{"compound": "monoclinic Hf1 Mo2 Ta6 (100)", "space_group": "C2/m", "system": "9.8 Å film", "method": "HSE06", "calculated band gap [eV]": 0.00}
{"compound": "Sn5GeSi6N16", "space_group": "P1", "method": "PBEsol", "calculated band gap [eV]": 1.71}